| formula | symmetry | system | theory | remark | substitution energy [eV] |
|---|---|---|---|---|---|
| Sn3Ge8Si | P3m1 | P_{Ge} (site 4 of 8), substituted fraction x = 1/24 | PET-OMAD-S (machine-learned potential) | - | -0.1 |
| AlB2-type NbB2 | - | Pt_{Nb}, substituted fraction x = 1/8 | r2SCAN | doubtful: it includes the strain energy of another functional's geometry | 4.0 |
| Ag2TlAlS4 | I-4 | Si_{Al}, substituted fraction x = 1/4 | HSE06 | doubtful: it includes the strain energy of another functional's geometry | 2.1 |
| CaMnF6 | R-3 | Sn substituting for Ca, 1 in 4 | PBEsol | - | 4.7 |